{"compound": "GeO2/Ge(001) interface", "system": "O atom (bonded to 1 H at 0.96 Å and 1 Ge at 1.74 Å with an angle of 117°; bonded to the added H; 1.9 Å into the amorphous GeO2 from the interface) at interstitial H (charge 0; spin moment 1 μB; 2.4 Å into the amorphous GeO2 from the interface) in a stack", "method": "r2SCAN ΔSCF on HSE06 geometries", "remark": "atoms' shifts narrowly missed their lab check; one small model of the interface; the mean of any spin-split line; the H stays a proton, with its electrons on the stack's own atoms", "core-level shift (CLS) of O 1s from its mean binding energy inside the pristine (defect-free) amorphous GeO2 [eV]": 0.58}
{"compound": "bare monoclinic ZrO2(-111)", "system": "O atom (bonded to C, and to Zr of the surface; O-C 1.16 Å, O-surface Zr 2.49 Å; one of 2 alike) of intact adsorbed dicobalt hexacarbonyl tert-butylacetylene, coverage 0.75 per nm²", "method": "HSE06 ΔSCF on r2SCAN+rVV10 geometries", "remark": "not checked against measurements; at best metastable, as a reacted form is lower; less sure, as electrons probably drifted into a level that the hole pulls down", "core-level O 1s binding-energy shift (relative to O bonded to C in gaseous CCTBA) [eV]": -1.30}
{"compound": "amorphous Ga-Zn oxide (Ga:Zn = 1:2)", "system": "O atom (neighbours Ga at 1.82 Å (which has 4 O), Zn at 1.92 Å (4 O), Zn at 1.94 Å (4 O)), defect-free, quenched sample 3", "method": "LAK ΔSCF on r2SCAN geometries", "remark": "not checked against measurements; a learned potential made the glass", "O 1s chemical shift in binding energy, referenced to the average of all O sites in the defect-free film [eV]": -0.67}
{"compound": "Al2O3/GaN(0001)", "system": "O atom (bonded to 1 H at 0.97 Å and 2 Al at 1.81 to 2.01 Å; bonded to the added H; 2.9 Å into the amorphous Al2O3 from the interface at the Ga face (0001) of GaN) at interstitial H (charge +1; 2.6 Å into the amorphous Al2O3 from the interface at the Ga face (0001) of GaN) in a stack", "method": "r2SCAN ΔSCF on HSE06 geometries", "remark": "atoms' shifts narrowly missed their lab check; one small model of the interface; the glass has partly ordered", "core-level shift (CLS) of O 1s from its mean binding energy inside the pristine (defect-free) amorphous Al2O3 [eV]": 1.93}
{"compound": "ordered Hf0.5Zr0.5O2", "space_group": "Pc", "system": "lanthanum–lanthanum defect pair (LaHf–LaZr), polar orthorhombic phase, Hf and Zr in alternate (001) planes, charge 0, atom: O with 1 O at 1.50 Å, 2 Hf at 2.21 to 2.27 Å and 1 Zr at 2.40 Å, 4.5 Å from the defect", "method": "PBEsol ΔSCF on r2SCAN geometries", "remark": "such values missed their lab check; less sure, as charge may have moved towards the hole", "O 1s core-level shift relative to the same site in the perfect crystal [eV]": 2.86, "O 1s XPS chemical shift vs. the mean of all oxygen sites in the defect-free crystal [eV]": 2.63}
{"compound": "α-quartz SiO2", "space_group": "P3221", "system": "B on Si's site next to interstitial K, charge 0, atom: O with 1 B at 1.50 Å, 1 Si at 1.60 Å and 1 K at 2.47 Å, 1.5 Å from the defect", "method": "PBEsol ΔSCF on r2SCAN geometries", "remark": "such values missed their lab check", "O 1s core-level binding energy shift from the defect-free crystal [eV]": -1.00}
{"compound": "amorphous Ga-Zn oxide (Ga:Zn = 1:5)", "system": "O atom (neighbours Zn at 1.98 Å (which has 4 O), Zn at 2.02 Å (4 O), Zn at 2.10 Å (3 O), Zn at 2.16 Å (4 O), Zn at 2.30 Å (4 O); 2.86 Å from the defect) at an O vacancy (charge 0; the missing O was bonded to 4 Zn; nearest metals Zn at 1.5 Å, Zn at 1.5 Å, Zn at 1.9 Å, Zn at 2.4 Å and Zn at 3.4 Å)", "method": "LAK ΔSCF on r2SCAN geometries", "remark": "not checked against measurements; a learned potential made the glass", "O 1s chemical shift in binding energy, referenced to the average of all O sites in the defect-free film [eV]": -0.26}
{"compound": "A-lanthanum oxide", "system": "germanium–germanium defect pair (GeLa–GeLa), charge 0, atom: O with 2 Ge at 1.82 to 2.07 Å and 2 La at 2.63 Å, 1.8 Å from the defect", "method": "HSE06 ΔSCF on r2SCAN geometries", "remark": "such values missed their lab check", "O 1s core-level shift relative to the same site in the perfect crystal [eV]": 1.32, "O 1s XPS chemical shift vs. the mean of all oxygen sites in the defect-free crystal [eV]": 1.45}
{"compound": "α-SnO", "space_group": "P4/nmm", "system": "In on Sn's site next to a vacancy of O, charge +1, atom: O with 3 Sn at 2.15 to 2.26 Å and 1 In at 2.41 Å, 2.4 Å from the defect", "method": "r2SCAN ΔSCF", "remark": "such values missed their lab check", "O 1s core-level binding energy shift from the defect-free crystal [eV]": 0.03, "O 1s initial-state CLS vs. defect-free bulk [eV]": 0.16, "final-state contribution to the O 1s core-level shift relative to the perfect crystal [eV]": -0.13}
{"compound": "amorphous In-Ga-Zn oxide (In:Ga:Zn = 3:1:1)", "system": "O atom (of a hydroxyl; neighbours Ga at 1.90 Å (which has 4 O), In at 2.25 Å (6 O); H at 0.979 Å; 0.98 Å from the defect) at interstitial H (charge -1; as a hydroxyl; nearest metals Ga at 2.5 Å, In at 2.6 Å, In at 2.6 Å, Ga at 2.6 Å and In at 3.1 Å)", "method": "LAK ΔSCF on r2SCAN geometries", "remark": "a learned potential made the glass; metals trap two of the electrons, and in HSE06 such forms are almost never as stable as charge +1; without the cell's charged background, about 0.2 eV higher per unit of positive charge", "O 1s chemical shift in binding energy, referenced to the average of all O sites in the defect-free film [eV]": 2.41}
{"compound": "(-111)-oriented monoclinic HfO2 with a hydroxylated surface holding 2.3 terminal OH, 2.3 bridged OH and 2.3 H2O per square nanometre", "system": "O atom (bonded to C, and to Hf of the surface) of intact adsorbed HCOOH, areal coverage of 0.76 per square nanometer", "method": "r2SCAN ΔSCF on r2SCAN+rVV10 geometries", "remark": "not checked against measurements; at best metastable, as a reacted form is lower", "O 1s binding energy shift relative to O bonded to C in gas-phase HCOOH [eV]": -1.48, "initial-state contribution to the O 1s core-level shift relative to O bonded to C in gas-phase HCOOH [eV]": 0.40, "core-hole screening part of the O 1s CLS relative to O bonded to C in an isolated HCOOH molecule [eV]": -1.88}
{"compound": "amorphous Ga-Zn oxide (Ga:Zn = 1:1)", "system": "hydroxyl's O at interstitial H (charge +1)", "method": "HSE06 ΔSCF on r2SCAN geometries", "remark": "a learned potential made the glass; without the cell's charged background, about 0.2 eV higher per unit of positive charge; some sites include a lasting rearrangement of the glass", "mean O 1s binding energy of the 5 sites bound to 3 Zn minus that of all O atoms in the defect-free film [eV]": 1.64}